First-principles data

formula; case; functional; remark; combined contribution of all germanium atoms to the net spin magnetisation [electrons]; combined contribution of all silicon atoms to the net spin magnetisation [electrons]
zinc-blende SiGe; silicon–germanium divacancy (V_Si–V_Ge), ordered alloy, q = -3, S = 1/2, approximately C1 symmetry; r²SCAN on HSE06 geometries; sensitive to the k-mesh; 0.62; 0.38